First-principles data

CoCl3 [C2/m], sheet, 2 layers | HSE | theoretical band gap: 3.46 eV
monoclinic MnAuO3(100) surface [P21/m, #11], thickness t = 13.3 Å | r²SCAN (remark: not the ground state) | surface energy σ: 1.38 J/m²
monoclinic In4Bi2SeS7 [Cm, #8] | r²SCAN | near-Fermi-level density of states (DOS, window half-width ≈ 0.4 eV): 0.257 states/eV per atom
Ta2WCo9 [P-3m1], (0001) surface, 6.2 Å film | GGA-PBEsol | surface energy σ: 3.02 J/m²